DFT results

NdNiGa (Pnma) | r2SCAN | phonon energy below which half of the resistivity at 77 K lies 10 meV
CaPt₃P (P4/nmm) | r2SCAN | phonon energy below which half of the resistivity at 77 K lies 7.4 meV
hexagonal NbB₂ | r2SCAN | phonon energy below which half of the resistivity at 77 K lies 21 meV
Sc₂Ni₂Sn (P4/mbm) | r2SCAN | phonon energy below which half of the resistivity at 77 K lies 14 meV
Y₂VIr₃ (R3̄m) | PBEsol+SOC | phonon energy below which half of the resistivity at 77 K lies 15 meV
MgPd₆Bi (P4/mmm) | PBEsol+SOC | phonon energy below which half of the resistivity at 77 K lies 10 meV
Ca4PtGa3 (Pmm2) | r2SCAN | phonon energy below which half of the resistivity at 77 K lies 8.7 meV
BaTl2 (P63/mmc) | r2SCAN | phonon energy below which half of the resistivity at 77 K lies 7.8 meV
AuCu3-type PrSn₃ | r2SCAN | phonon energy below which half of the resistivity at 77 K lies 6.1 meV
CaNi₃AgB (P6/mmm) | r2SCAN | phonon energy below which half of the resistivity at 77 K lies 17 meV
Hf₆NiGa₂ (P6̄2m) | PBEsol+SOC | phonon energy below which half of the resistivity at 77 K lies 7.1 meV
CaRhIn₄ (Pmma) | r2SCAN | phonon energy below which half of the resistivity at 77 K lies 10 meV
HgSb₂ (P3̄m1) | PBEsol+SOC | phonon energy below which half of the resistivity at 77 K lies 6.1 meV
Zr₃Al₂ (P4₂/mnm) | r2SCAN | phonon energy below which half of the resistivity at 77 K lies 11 meV
TaSiAs (P4/nmm) | PBEsol+SOC | phonon energy below which half of the resistivity at 77 K lies 15 meV
La₃NiPd₂Sn₃ (P6̄2m) | PBEsol+SOC | phonon energy below which half of the resistivity at 77 K lies 11 meV
Hf2Se (P63/mmc) | r2SCAN | phonon energy below which half of the resistivity at 77 K lies 11 meV
Pt₂RhSn (P4/mmm) | r2SCAN | phonon energy below which half of the resistivity at 77 K lies 11 meV
SmPdTl (P-62m) | r2SCAN | phonon energy below which half of the resistivity at 77 K lies 8.6 meV
A15 Mo₃Si (Pm3̄n) | r2SCAN | phonon energy below which half of the resistivity at 77 K lies 23 meV
CsCl-type LaIn (Pm-3m) | r2SCAN | phonon energy below which half of the resistivity at 77 K lies 3.9 meV
Nb₃AsTe₃ (P6₃/m) | r2SCAN | phonon energy below which half of the resistivity at 77 K lies 12 meV
ZrGa₂ (Cmmm) | r2SCAN | phonon energy below which half of the resistivity at 77 K lies 15 meV
DyPt₂Si (Pnma) | r2SCAN | phonon energy below which half of the resistivity at 77 K lies 8.5 meV